When a Cl atom (bonded to 3 W of the surface) of reacted SiH3Cl (split into SiH3 (on W) and Cl (on W)) on W(110) (clean surface) (0.88 nm⁻² coverage) is calculated with r2SCAN+rVV10 (remark: other products may be lower), the shortest bond length Cl-W (to the surface) is 2.49 Å, the longest bond length Cl-W (to the surface) is 2.60 Å and the height above the adsorbate-free surface's top heavy atom is 1.9 Å.